Simulation summary

SiOCH model surface of methylated a-SiO2 (2.8 Si-CH3/nm², 1.4 OH/nm²), reaction O-H* + SiMe3(NHSiMe3) → O-SiMe3* + SiMe3(NH2) (SiMe3(NHSiMe3) = hexamethyldisilazane), supercell area of 1.45 nm² | optB88-vdW//r2SCAN+rVV10 (remark: r2SCAN+rVV10 missed its lab check on barriers; one patch of a glass that a learned potential made; the slab may have a lower form) | activation barrier (from the adsorbed state) 0.74 eV | transition-state energy (relative to the separated reactants) -0.51 eV
2×1-reconstructed Si(001) with all other surface sites terminated by Cl, reaction PCl3(g) → PCl2* + Cl* (dissociative adsorption) at the two atoms of one dimer (bare Si and bare Si), simulation cell of area 2.36 nm² | HSE06-D3(BJ)//r2SCAN+rVV10 with a ωB97M-V cluster correction (remark: r2SCAN+rVV10 missed its lab check on barriers) | activation barrier (from the adsorbed state) 0.27 eV | transition-state energy (relative to the separated reactants) -0.60 eV | reverse barrier 2.30 eV | overall barrier (largest rise from any state to a later one) 0.27 eV